Computed values

Sc9Al3O2 in P-3m1, Co_{Al} (site 1 of 2), doped with 16.7% cobalt by DFT-PBEsol => density of states within about 0.4 eV of the Fermi level 0.834 states/eV per atom, spin polarisation near the Fermi level -0.76 %, net spin moment of the cell 0.436 μB
Hf3SnO8 in P2 by DFT-PBEsol => electron effective mass 1.17 m_e
Na4GaI5 in C2/m, (010) surface, 9.1 Å film by HISS => ionization potential 5.96 eV
In4AlP4Sb in Cm, neutral In vacancy (site 2 of 4), 30-atom cell, from the pure elements by r2SCAN+D3(BJ) (remark: doubtful: it includes the strain energy of another functional's geometry) => formation energy 4.28 eV
La3Sb in Pm-3m, Si_{Sb}, substitution level 1/8 by PET-OMAD-S (machine-learned potential) => substitution energy 1.21 eV
Ga4AlAsSb4 in Imm2, neutral As-on-Ga antisite (site 2 of 4), 50-atom cell by DFT-HSE06 => mean outward shift of the defect site's first shell of neighbours 0.115 Å, largest shift of a host atom 0.129 Å
La8Ge5Sb in I-4, La_{i}⁰, supercell size: 28 atoms by DFT (LDA) => density of states within about 0.4 eV of the Fermi level 0.674 states/eV per atom
Hf5Ru4In in P4/mmm, (110) surface plane, 4.5 Å thick film by DFT-r2SCAN => work function 4.19 eV
EuCo2P2 in I4/mmm by DFT-PBEsol => volume 14.0 Å³/atom
Pd5Ag2 in C2/c by r2SCAN+rVV10 => density of states within about 0.4 eV of the Fermi level 1.222 states/eV per atom
monoclinic AlNbO4 in C2/m, Hf substituting for Nb, 1 in 6 by DFT-r2SCAN => lattice constant a 12.19 Å, lattice constant b 3.770 Å, lattice constant c 6.499 Å, mean distance from the doped site to its 6 nearest neighbours 2.059 Å, change in volume per atom 1.022 %
HfV2H4 in I4_1/a, Ni_{V}, doped with 25% nickel by DFT-r2SCAN => lattice constant c 7.833 Å, mean distance from the doped site to its 4 nearest neighbours 1.667 Å, change in volume per atom -2.286 %
FePd6Au5 in Cmmm, (010) surface plane, 6.0 Å thick film by DFT-HSE06 => calculated band gap 0.00 eV
GdCu in Pm-3m, (110) surface plane, 14.6 Å thick film by WC (remark: doubtful: it includes the strain energy of another functional's geometry) => surface energy 1.06 J/m2
TiCoNiCu in Pmmm by DFT-r2SCAN => density of states within about 0.4 eV of the Fermi level 0.383 states/eV per atom
Au3Ag2 in I4/mmm, (110) surface plane, 6.1 Å thick film by DFT-r2SCAN => mean distance to the nearest neighbour 2.861 Å, distance between the film's outermost nuclei 4.150 Å, shortest distance between two atoms 2.838 Å
Rh2PdZn3 in P4/mmm, H_{i}⁰, supercell size: 24 atoms by DFT-PBEsol => density of states within about 0.4 eV of the Fermi level 0.404 states/eV per atom
CsMo3S3 in P6_3/m, Ru_{Mo}, substitution level 1/12 by SOGGA => substitution energy 1.48 eV
MnNi2S6 in C2/m by PBEsol+DMFT => calculated band gap 0.00 eV
MnSn4 in Fmmm, O_{i}⁰, supercell size: 30 atoms by DFT-PBEsol (remark: doubtful: the result may have an error that comes from the set-up or the analysis) => largest spin moment on one atom 2.731 μB
Ca6ZnGa in I4/mmm, (100) surface plane, 13.1 Å thick film by DFT-HSE06 => calculated band gap 0.00 eV
Ti4Ru5Ga in P4/mmm, Pb_{Ga}, substitution level 1/4 by DFT-r2SCAN => density of states within about 0.4 eV of the Fermi level 0.241 states/eV per atom
ZrNbAlC in P-6m2, (11-20) surface plane, 7.9 Å thick film by DFT-PBEsol => surface energy 2.45 J/m2
Ti2MnIr2NiAl2 in P-4m2, Pt_{Ir} (site 1 of 2), substitution level 1/8 by DFT-HSE06 => density of states within about 0.4 eV of the Fermi level 0.228 states/eV per atom